DFT results

crystal & space group & case & theory & remark & substitution energy [eV] \\
\hline
WBa2O5 & Pnma & O-site P (site 3 of 4), 1 out of 20 & SOGGA & doubtful: it includes the strain energy of another functional's geometry & 6.40 \\
ordered K0.5Na0.5TlBr2 & P2/m & Tl-site In (site 1 of 2), 1 out of 8 & DFT-PBEsol & - & 0.44 \\
Si3C & P-6m2 & C-site P, 1 out of 8 & DFT (r2SCAN) & - & -1.84 \\
ordered Cd0.625Hg0.375Se0.75Te0.25 & P1 & Te-site Bi (next to 2 Cd and 2 Hg), 1 out of 4 & PET-OMat-S (machine-learned potential) & - & 1.43 \\
Hf2PbBaO6 & Amm2 & Hf-site In, 1 out of 6 & BLYP & doubtful: it includes the strain energy of another functional's geometry & 8.62 \\
Bi2Sr2O7 & Imma & Sr-site Y (site 1 of 2), 1 out of 8 & r2SCAN+SOC & - & -2.52 \\
TlRuF6 & R-3 & Ru-site Ti, 1 out of 4 & MS0 & doubtful: it includes the strain energy of another functional's geometry & -6.52 \\
ZrGeSSe3 & Cmc21 & Zr-site Y, 1 out of 6 & HSE06+D3(BJ) & doubtful: it includes the strain energy of another functional's geometry & 0.24 \\
AgCa2O6At & R3 & At-site Te, 1 out of 4 & MS1 & doubtful: it includes the strain energy of another functional's geometry & -2.41 \\
AuPd9Co2 & P4/mmm & Co-site Ni, 1 out of 8 & MS0 & doubtful: it includes the strain energy of another functional's geometry & -5.18 \\
CdHg3Se4 & I-42m & I substituting for Se, 1 in 16 & r2SCAN+rVV10 & doubtful: it includes the strain energy of another functional's geometry & 0.05 \\
B20 AlPt & P213 & Al-site Cr, 1 out of 16 & AM05 & doubtful: it includes the strain energy of another functional's geometry & 2.51 \\